{"compound": "a bilayer of H-MoSTe (S-Mo-Te from the bottom) on WSe2 midway between AbA BcB and AbA CaC stacking", "system": "sites lettered from the bottom, anions in capitals, strained to a common lattice", "method": "optB86b-vdW", "remark": "not checked against measurements; sensitive to the choice of valence shells", "energy difference ΔE with respect to the AbA BcB stacking order [meV per unit cell]": 22.57, "interlayer distance between facing atomic planes [angstrom]": 3.168}